Compound	Case	Functional	Remark	Bader charge on Ne [e]	Largest single-atom displacement of the glass network [Å]	Strain energy of the glass network [eV]
Al2SiO5 glass	one Ne atom, at one cell's bottleneck, in a ring of 4 Al, 2 Si and 6 O atoms, centred 1.43 Å from the nearest atom of the undisturbed glass, closest contact Ne to O 2.23 Å, at the transition state	r2SCAN+rVV10	a learned potential made the glass	-0.06	0.88	1.07